Calculated properties

* Cl-terminated Ge(001)-(2×1), neutral Sb atom on Ge's site, 1.28 nm² cell: r2SCAN+rVV10 mean length of the Sb atom's bonds to the host (in the top atomic layer) 2.73 Å, mean length of the Sb atom's bonds to the host (in the second atomic layer) 2.66 Å, mean length of the Sb atom's bonds to the host (in the third atomic layer (between the dimer rows)) 2.66 Å, mean length of the Sb atom's bonds to the host (in the third atomic layer (under a dimer row)) 2.63 Å, mean length of the Sb atom's bonds to the host (in the fourth atomic layer (between the dimer rows)) 2.65 Å, mean length of the Sb atom's bonds to the host (in the fourth atomic layer (under a dimer row)) 2.62 Å